Calculated properties

Formula & Symmetry & Theory & Remark & Electronic DOS in a window of about ±0.2 eV centered on the Fermi energy [states/eV per atom] & G$_H$ [GPa] & Young's modulus (Voigt–Reuss–Hill average) [GPa] & Polycrystalline Poisson's ratio ν (Hill average) & Longitudinal wave speed c$_L$ in a polycrystal [km s⁻¹] & Polycrystalline shear wave velocity [km s⁻¹] \\
\hline
Y$_3$BiTe$_2$ & C2/m, no. 12 & DFT-PBEsol & doubtful: it relaxed to a cell whose proportions differ from the given one's by over 8% & 0.481 & 30.46 & 79.11 & 0.299 & 3.889 & 2.084 \\